LaSO(110) surface (space group Cmce), thickness t = 10.7 Å; DFT (r2SCAN); ionization energy: 3.8 eV
CoNi2Fe (space group P4/mmm); PET-OMat-S (machine-learned potential); volume: 11 Å³ per atom